Q: What does TM give for a neutral ruthenium-on-tantalum antisite in cubic TaRu2Fe [Fm-3m] (simulation box of 32 atoms)?
A: The density of states within about 0.4 eV of the Fermi level is 0.708 states/eV per atom, the spin polarisation near the Fermi level is -21.03 %, the net spin moment of the cell is 37.96 μB and the largest spin moment on one atom is 3.242 μB.

Task: estimate the EV93 result for cubic perovskite BaMoO3.
Answer: density of states within about 0.4 eV of the Fermi level 0.403 states/eV per atom

Task: estimate the rev-vdW-DF2 result for a substitutional lead impurity at the silicon site (9-fold site) in rhombohedral ScRh3Si7 [R-3c] (1 of 28 replaced).
Answer: density of states within about 0.4 eV of the Fermi level 0.221 states/eV per atom

Task: estimate the DFT (r2SCAN) result for a neutral C vacancy in Hf3AlC2 MAX phase [P63/mmc] (36-atom cell).
Answer: density of states within about 0.4 eV of the Fermi level 0.298 states/eV per atom

Task: estimate the hybrid DFT (HSE06) result for tetragonal Zr2AuAg [P4/mmm].
Answer: density of states within about 0.4 eV of the Fermi level 0.901 states/eV per atom

Task: estimate the DFT (LDA) result for a neutral missing aluminum atom (next to 6 Al, 2 Au and 6 Pd) in monoclinic Pd5AuAl6 [P2/m] (simulation box of 24 atoms).
Answer: density of states within about 0.4 eV of the Fermi level 0.322 states/eV per atom

Q: What does DFT-PBEsol give for a neutral Sn vacancy (4-fold site) in Sr2Rh4AgSn3 [P-4m2] (30-atom cell)?
A: The density of states within about 0.4 eV of the Fermi level is 0.454 states/eV per atom.

Task: estimate the r²SCAN+SOC result for tetragonal Zr2MgTi5Ru4 [I4/mmm] (pair in the middle configuration).
Answer: density of states within about 0.4 eV of the Fermi level 0.669 states/eV per atom

Q: What does DFT-PBEsol give for a substitutional cobalt impurity at the platinum site in cubic Fe2Pt [Fd-3m] (1 of 8 replaced)?
A: The density of states within about 0.4 eV of the Fermi level is 0.896 states/eV per atom, the spin polarisation near the Fermi level is -1.45 %, the net spin moment of the cell is 39.81 μB and the largest spin moment on one atom is 2.238 μB.

Q: What does hybrid DFT (HSE06) give for a neutral Pd vacancy (12-fold site) in CaYPd5Si2 [P4/mmm] (36-atom cell)?
A: The density of states within about 0.4 eV of the Fermi level is 0.377 states/eV per atom.

Task: estimate the DFT-PBEsol result for cubic AuSnSb [P213].
Answer: density of states within about 0.4 eV of the Fermi level 0.413 states/eV per atom, shear modulus (Hill average) 23.69 GPa, Young's modulus (Hill average) 64.88 GPa, elastic constant C11 138.0 GPa, elastic constant C12 55.01 GPa and elastic constant C44 15.98 GPa

Q: What does DFT (r2SCAN) give for a neutral yttrium-on-hafnium antisite in trigonal Y2HfN3 [P-3m1] (simulation box of 24 atoms)?
A: The density of states within about 0.4 eV of the Fermi level is 0.146 states/eV per atom.

Q: What does SCAN+rVV10 give for trigonal Ba3Cu4P4 [P-3m1]?
A: The density of states within about 0.4 eV of the Fermi level is 0.402 states/eV per atom.

Task: estimate the DFT-PBEsol result for a neutral missing tantalum atom (site 1 of 3) in cubic Ta7Nb9 [Pm-3m] (simulation box of 32 atoms).
Answer: density of states within about 0.4 eV of the Fermi level 1.203 states/eV per atom

Q: What does rVV10 give for trigonal W2V2S5Te3 [P3m1]?
A: The density of states within about 0.4 eV of the Fermi level is 0.387 states/eV per atom, the spin polarisation near the Fermi level is -21.96 % and the largest spin moment on one atom is 0.808 μB.

Q: What does AM05 give for trigonal Au3Ag7Al [P3]?
A: The density of states within about 0.4 eV of the Fermi level is 0.281 states/eV per atom.

Task: estimate the MS-B86bl result for NbW5CN5 [Pm].
Answer: density of states within about 0.4 eV of the Fermi level 0.408 states/eV per atom

Q: What does DFT (r2SCAN) give for Mg6IrPd2 [P-3m1]?
A: The density of states within about 0.4 eV of the Fermi level is 0.326 states/eV per atom.

Task: estimate the DFT-PBEsol result for tetragonal ZrV2N [P4/nmm].
Answer: density of states within about 0.4 eV of the Fermi level 0.826 states/eV per atom

Q: What does BLYP give for hexagonal Ca2MgRh3 [P63/mmc]?
A: The density of states within about 0.4 eV of the Fermi level is 0.841 states/eV per atom.

Task: estimate the GFN1-xTB (tight binding) result for Ge3Si3C2 [Pmm2].
Answer: density of states within about 0.4 eV of the Fermi level 0.095 states/eV per atom

Q: What does DFT (LDA) give for neutral interstitial carbon in trigonal Hf4Cr2CN5 [P-3m1] (simulation box of 48 atoms)?
A: The density of states within about 0.4 eV of the Fermi level is 0.365 states/eV per atom, the spin polarisation near the Fermi level is 0.77 %, the net spin moment of the cell is 13.26 μB and the largest spin moment on one atom is 2.174 μB.

Task: estimate the r²SCAN+rVV10 result for monoclinic CaNi4Al8 [C2/m].
Answer: density of states within about 0.4 eV of the Fermi level 0.315 states/eV per atom

Task: estimate the DFT (r2SCAN) result for a neutral nickel-on-iron antisite in orthorhombic Fe2Pt3Ni3 [Pmmm] (simulation box of 32 atoms).
Answer: density of states within about 0.4 eV of the Fermi level 0.657 states/eV per atom, spin polarisation near the Fermi level -58.88 %, net spin moment of the cell 39.05 μB and largest spin moment on one atom 3.428 μB